First-principles data

According to r²SCAN molecular dynamics, the recoil ejection of Hf from the surface of hydroxylated monoclinic HfO2(-111) with 2.3 terminal OH and 2.3 bridging OH per nm² (kick along the outward normal to the Hf atom, which has 6 Hf-O bonds to the surface and lies 2.28 Å below the highest atom, 1.31 nm² cell at 0 K, one trajectory after a recoil of 22.24 eV, the departing fragment being the kicked atoms with any ligands that hung on them, less any that have broken away) (remark: may be off, as the trajectory didn't conserve energy well) has a restoring force acting on the outgoing fragment, t = 109.3 fs of 2.80 eV/Å, a restoring force acting on the outgoing fragment, t = 136.3 fs of 1.12 eV/Å, a restoring force acting on the outgoing fragment, t = 167.8 fs of -0.24 eV/Å, a restoring force acting on the outgoing fragment, t = 200.17 fs of -0.97 eV/Å, a restoring force acting on the outgoing fragment, t = 234.15 fs of 1.72 eV/Å and a restoring force acting on the outgoing fragment, t = 273.15 fs of -1.51 eV/Å.
At the DD-r²SCAN level, Sn substituting for Ga adjacent to F in an interstitial position in α-gallium nitride (most stable geometry for each charge state) (remark: not checked against measurements) shows a lowest of the three principal elastic dipole components, charge +1, Fermi level pinned to the VBM (positive = lattice dilation) of 18.6 eV, an elastic dipole tensor, middle principal component, q = +1, E_F at VBM, positive if the defect expands the lattice of 21.1 eV and a P_1 in the +1 charge state for E_F = E_v (elastic dipole principal values ordered P_1 ≥ P_2 ≥ P_3, positive for dilatation of the crystal) of 26.4 eV.
According to r2SCAN meta-GGA, cleavage through a sheet of O on Si sites in the (001) plane of MoSi2 in I4/mmm (C11b structure, 2.44 O per nm² or 1 per 4 primitive cells of the plane, neutral cell, cut between atomic planes 1.33 Å apart, with Si outermost on both sides, with O on the relaxed surface after cleaving) has a partial charge on oxygen from Bader analysis of -1.40 e, a shortest oxygen-silicon distance of 1.67 Å and a height of oxygen relative to the outermost substrate atom of 0.09 Å.
At the r2SCAN meta-GGA level, an In atom (bonded to 6 O; to 7 O without the defect; 2.58 Å from the defect) at interstitial H (charge +1; as a hydroxyl; nearest metals Ga at 2.5 Å, In at 2.5 Å, In at 2.6 Å, In at 2.6 Å and In at 3.1 Å) in amorphous In-Ga oxide (In:Ga = 3:1) (remark: such values missed their lab check, which had only other elements; a learned potential made the glass) shows a ¹¹⁵In nuclear quadrupole coupling constant (C_Q) of 174 MHz and an asymmetry parameter η of the electric field gradient tensor of 0.04.
According to optB88-vdW//rev-vdW-DF2, the reaction RuCp2(g) + 25/3 O3(g) → Ru(s) + 10 CO2(g) + 5 H2O(g) (remark: this method missed its lab check, putting depositions too far uphill) has a ΔE_rxn (electronic) of -64.23 eV, a reaction free energy at 200 °C with each gas at 1 bar of -67.61 eV, a reaction free energy at 300 °C with each gas at 1 bar of -68.41 eV and a reaction free energy at 400 °C with each gas at 1 bar of -69.20 eV.
At the DD-RSH-CAM level, Re substituting for Si in silicon carbodiimide nitride (Si2CN4) in Aea2 (remark: spin-orbit coupling matters here, and is left out; less sure for a partly filled d or f shell; a charge may not be stable; the carriers may be the host's own) shows a transition level ε(3+/2+) measured from the VBM of 0.17 eV and a transition level ε(3+/2+) measured down from the CBM of 7.29 eV.
At the r²SCAN+rVV10 with PBEsol's Born charges and ε∞ level, the 8-formula-unit perovskite BaTiO3 cell containing 1 Bi and 1 Na in place of Ba atoms (lowest-energy configuration found, relaxed at zero stress, space group Cm, pseudocubic axes a ≤ b ≤ c, single domain, clamped, 0 K) (remark: this method missed its lab check; a very soft mode makes the permittivity uncertain along one axis; functionals give different space groups; the cell is polar, so this may be a frozen ferroelectric's response; its force constants are noisier than usual) shows a minimum principal static relative permittivity of 19.5, a median eigenvalue of the static permittivity tensor ε_s of 443 and a static relative permittivity ε_r (maximum principal value) of 580.
At the r2SCAN meta-GGA level, an O atom (bonded to 2 In and 1 Zn at 1.92 to 2.04 Å) in amorphous In-Ga-Zn oxide (In:Ga:Zn = 2:1:3) (defect-free, quenched sample 7) (remark: such values missed their lab check; a learned potential made the glass) shows a ¹⁷O quadrupolar coupling constant C_Q of 5.27 MHz and an asymmetry parameter η of the electric field gradient tensor of 0.68.